Formula & Functional & Remark & Thermodynamic threshold energy at 0 K [eV] \\
\hline
gas-phase dissociative electron attachment e⁻ + Zr(OiPr)4 → Zr(OiPr)3 + OiPr⁻ & r2SCAN-D4//ωB97X-D3(BJ) & not checked against measurements & 3.04 \\
the gas-phase dissociative ionization e⁻ + Sc(NH2)3 → Sc(NH2)2⁺ + NH2 + 2 e⁻ & ωB97M-V//ωB97X-D3(BJ) & not checked against measurements & 10.10 \\
gas-phase dissociative electron attachment e⁻ + MoCpH → MoH⁻ + Cp & r2SCAN-D4//ωB97X-D3(BJ) & not checked against measurements; a ground state's spin is unsure & 2.42 \\
gas-phase dissociative electron attachment e⁻ + ZnMeI → ZnMe⁻ + I & PBE0-D3(BJ)//ωB97X-D3(BJ) & not checked against measurements & 2.71 \\